Within r²SCAN, Au on Ti's site in amorphous Ti38B25N37 (mean over sites) (remark: not checked against measurements; a learned potential made the glass; some hops differ from the host atom's; sites were chosen for an easy hop of the host's atom) is found to have a solute–vacancy binding energy for an adjacent Ti vacancy (positive = attraction) of -0.06 eV.
GaMe3 adsorbed on graphite(0001) (not dissociated, surface concentration 0.77E14 cm-2) was studied in RPBE-D3//r2SCAN+rVV10 (remark: not checked against measurements), where its adsorption energy, negative when adsorption is favourable equals -0.52 eV.
Within HISS + one-dimensional multiphonon theory with HSE06 coupling, the Si_Ga–F_i complex in InGaZnO4 (P2/m, No. 10) (ordered cations, spin moment of 1 μB in the +1 charge state and 0 μB in the 0 charge state, with the 0 state in a metastable geometry) (remark: the same atoms are lower as another defect; one vibration describes it poorly; other routes probably dominate; such values missed their lab check badly, and real capture can be far faster) is found to have a direct NMP electron capture cross section, 300 K, charge state +1 of 4.1e-17 cm².
Within PBE0-D4//rev-vdW-DF2, solid Sr(C13H25N2)2 (C13H25N2 has SMILES CC(=CC(C)=NC(C)(C)C)[N-]C(C)(C)C) (P21/c molecular crystal with 4 formula units in the primitive unit cell) (remark: the same calculation in rev-vdW-DF2 missed its lab check on differences between like compounds) is found to have a static sublimation energy without vibrational contributions of 119.9 kJ/mol, a latent heat of sublimation at 298 K, estimated by subtracting 2RT from the static energy of 114.9 kJ/mol and a D4 dispersion correction to the static sublimation energy of 148.7 kJ/mol.
the short-circuited NiSi2(111)/wz-Al0.86B0.14N(0001)/NiSi2(111) heterostructure with each electrode terminated by its Si plane (8 cation planes thick, ordered alloy with zigzag chains of the rarer cation, fluorite-type NiSi2 strained to fit the film, abrupt single-domain model, at the interface that the polarization points away from) was studied in r2SCAN+rVV10 (remark: not checked against measurements; the electrode is strained by up to 5.8%; an electrode reconstructed), where its areal number density of film N to electrode Si contacts equals 12.6 per nm², its shortest distance from a film nitrogen atom to an electrode silicon atom equals 1.85 Å, its mean interfacial bond length between film N and electrode Si equals 1.91 Å, its areal number density of film B to electrode Si contacts equals 1.8 per nm², its shortest distance from a film boron atom to an electrode silicon atom equals 2.14 Å and its mean interfacial bond length between film B and electrode Si equals 2.14 Å.
SiH2I2* dissociation to SiH2I* + I* over I-precovered (5.6 nm⁻²), Si-terminated tetragonal MoSi2(112) (1.24 nm² of surface per periodic cell) was studied in harmonic transition-state theory on rev-vdW-DF2 (remark: this method missed its lab check on clean surfaces' barriers; the barrier may be far too high, as the path may not begin at the reactant's lowest pose; the surface itself rearranges; the layer rearranges into a higher form than its reference, and a lower one may exist; the search may have missed a lower arrangement of the layer), where its log10 of the reactive uptake coefficient at 300 °C, excluding site blocking by the layer equals -11.6.
Within transition-state theory with Eckart tunneling on r2SCAN-D4//ωB97X-D3(BJ), the gas-phase protolysis Sc(Me-amd)3 + N2H4 → Sc(Me-amd)2(NH2NH) + HMe-amd (HMe-amd: N,N'-dimethylacetamidine, Me-amd: N,N'-dimethylacetamidinate) (remark: the same calculation in ωB97M-V missed its lab check on rates; overstated, as the saddle lies below the reactants) is found to have a log10 of the high-pressure-limit rate constant (cm³ molecule⁻¹ s⁻¹) at 100 °C of -14.3, a log10 of the high-pressure-limit rate constant (cm³ molecule⁻¹ s⁻¹) at 200 °C of -12.7, a log10 of the high-pressure-limit rate constant (cm³ molecule⁻¹ s⁻¹) at 300 °C of -12.2 and a log10 of the high-pressure-limit rate constant (cm³ molecule⁻¹ s⁻¹) at 400 °C of -12.5.
An O vacancy (charge 0; 1.3 Å into the amorphous SiO2 from the interface; nearest its centre are O at 1.8 Å, Si at 2.6 Å and O at 2.6 Å) in a stack of amorphous-SiO2/β-Ga2O3(-201) stack was studied in PBEsol on HSE06 geometries (remark: atoms' shifts narrowly missed their lab check; one small model of the interface), where its defect-induced initial-state O 1s core-level shift for one atom 1.8 Å from the defect center equals -2.10 eV, its defect-induced initial-state Si 2p core-level shift for one atom 2.6 Å from the defect center equals -1.79 eV, its defect-induced initial-state O 1s core-level shift for one atom 2.6 Å from the defect center equals 0.30 eV, its defect-induced initial-state Si 2p core-level shift for one atom 2.9 Å from the defect center equals 0.25 eV, its defect-induced O 1s core-level binding energy shift (initial-state approximation, single atom at 3.0 Å from the defect centre, 3rd highest in value of 3 groups there) equals -0.74 eV and its initial-state O 1s core-level shift (CLS) in binding energy due to the defect for a single atom at 3.0 Å from its centre (2nd highest in value of 3 inequivalent sites there) equals -0.59 eV.
The Cl_C–P_Si complex in 4H-SiC (4H polytype, charge +1, spin 1/2, on the hexagonal site of C and the hexagonal site of Si, about Cs symmetry, nucleus: Cl with 3 Si at 2.20 to 2.46 Å, part of the defect, 2.46 Å from the atom with the most spin) was studied in HSE (remark: the isotropic part lacks core polarization; in a test radical the isotropic part was over 25% off the all-electron value), where its smallest-magnitude principal component of A(³⁵Cl) equals 66.3 MHz, its intermediate-magnitude principal value of the ³⁵Cl hyperfine tensor equals 66.9 MHz and its ³⁵Cl principal hyperfine coupling constant of largest magnitude equals 73.2 MHz.
wurtzite CdSe (P63mc) with In on 6.25% of the Cd sites (1.1×10²¹ cm⁻³) (periodic array of neutral dopants, at the undoped r2SCAN+rVV10 lattice, no spin-orbit coupling) was studied in HSE06 on r2SCAN geometries (remark: not checked against measurements), where its shift of the lowest split CBM level upon doping equals -0.341 eV, its unfolding weight of the lowest-energy CBM sublevel equals 89 %, its energy shift on doping of the second-lowest component of the split conduction band minimum equals 0.837 eV and its spectral weight (split conduction band edge, 2nd-lowest level) equals 10 %.
A gain peak (mostly the C-H stretch of CH bonded to two C and Ru) in the infrared difference spectrum (after less before, reacting groups only, field normal to the surface, 20 cm-1 line width) of the step Ru(chd)(CO)3 → Ru(chd)(CO)2* + CO (chd = 1,3-cyclohexadiene) on hydroxylated alpha-Al2O3 (0001) carrying 15.3 × 10¹⁴ bridging OH/cm² (cell covering 1.4 square nanometres) was studied in r2SCAN+rVV10 (remark: such values missed their lab check in r2SCAN+rVV10; the product may have lower forms), where its vibrational frequency in the harmonic approximation equals 3111 cm^-1.
Within DD-PBE0 on HSE06 geometries, the La_Hf–Li_i complex in monoclinic HfO2 (P21/c, No. 14) (charge +1, spin 1/2, about C1 symmetry, nucleus: O with 3 Hf at 2.03 to 2.13 Å, 2.74 Å from the atom with the most spin) is found to have a ¹⁷O Fermi contact term of -4.06 MHz, a ¹⁷O anisotropic hfi parameter (A∥ − a)/2 of -4.17 MHz and a Voronoi atomic spin population ρ of 0.022 electrons.
Hf(C5H5)(NMe2)3 on clean copper (100) (not dissociated, surface concentration 0.99E14 cm-2) was studied in r2SCAN+rVV10 (remark: this method missed its lab check), where its adsorption energy, negative when adsorption is favourable equals -1.67 eV.
the gas-phase dissociative electron attachment e⁻ + Sn(OEt)4 → Sn(OEt)3 + OEt⁻ was studied in B2GP-PLYP-D3(BJ)//ωB97X-D3(BJ) (remark: not checked against measurements), where its thermochemical reaction threshold ΔE(0 K) equals 1.62 eV.
Within PBEsol on r2SCAN geometries, one impact of a neutral 50 eV Ar atom on bare p(2×2)-reconstructed Si0.5Ge0.5(100) surface with buckled dimers (incident along the normal, aimed at a point 0.1 Å from the highest Si atom, on a line that passes 0.10 Å from Si 0.9 Å below the top and 1.97 Å from Ge 3.1 Å below the top, slab at 0 K, at the moment of the greatest force on the projectile) (remark: not checked against measurements; one trajectory, not a mean) is found to have a system potential energy measured from that of the unperturbed target and the free projectile of 22.77 eV.
the Nb_Hf substitutional defect in the Mo(110)/m-HfO2(010)/Mo(110) heterostructure (2.4 Å from the outermost electrode layer at interface 1, site with 1 Mo + 5 O nearest neighbours, areal density 9.4×10¹³ cm⁻²) was studied in GGA-PBEsol (remark: one site in one model; includes another atom's leaving its site), where its number of electrons transferred from the defect to the electrode (Bader) equals -0.43 and its Bader effective charge of the Nb atom (negative = electrons gained) equals 1.59 e.